Calculated properties

HSE06 hybrid DFT gives a V(As)⁰ center (site 1 of 4) in Ga₃PAs₂ [P3m1] (36 atoms per supercell) a theoretical largest spacing between adjacent energy levels near the Fermi level of 0.312 eV and a theoretical energy gap between occupied and unoccupied states of 0.000 eV. DFT-LDA predicts that a Hf(Ni) center in rhombohedral NiLaO₃ (25% Hf-doped) has an electronic density of states near the Fermi level (within about 0.4 eV) of 0.338 states/eV per atom, a spin polarization ratio near the Fermi energy of 7.94 %, a M_tot per cell of 1.39 μ_B and a highest spin moment of any atom of 0.518 μ_B. HSE06 hybrid DFT gives MnSiGe [Fmm2] a magnetic moment of 0.60 μB/atom. TASK gives a V(Li)⁰ center (next to 8 Li) in TlLi₃ [Fm3̄m] (32 atoms per supercell) an electronic density of states near the Fermi level (within about 0.4 eV) of 0.346 states/eV per atom. r2SCAN meta-GGA gives the (100) facet of Cr₂YbSi₂ [I4/mmm] (7.4 Å thick film) (remark: 4f moments left out) an electronic density of states near the Fermi level (within about 0.2 eV) of 0.524 states/eV per atom, a spin polarization ratio near the Fermi energy of -2.76 % and a highest spin moment of any atom of 3.620 μ_B. TASK predicts that the (100) facet of PdYAs [Pnma] (3.5 Å thick film) has an electron affinity (EA) of 0.94 eV. r2SCAN meta-GGA gives MgSc2Sn2 [P4/mbm] a heat of formation of -0.57 eV atom⁻¹. r2SCAN meta-GGA gives the (010) facet of Zn₅Sc₆Si [Cmmm] (7.0 Å thick film) a mean nearest-neighbour (NN) spacing of 2.827 Å, a slab thickness d between the centres of the outermost atoms of 4.885 Å and a shortest interatomic distance d_min of 2.809 Å.